{"formula": "thermal ALD of Ru on Ru(10-11) from Ru(trimethylenemethane)(CO)3, followed by H2O", "case": "doses: 10 Pa for 2 s then 100 Pa for 10 s, with 5 s purges, tmm: trimethylenemethane", "xc": "a mean-field microkinetic model on optB88-vdW//rev-vdW-DF2 (worse than guessing on published processes)", "remark": "this model missed its lab check; the model has no sink for the precursor's carbon, so any that stays limits growth; self-limited growth, with solid C favoured", "net Ru growth per cycle (200 °C) [atoms/nm²]": 0.32}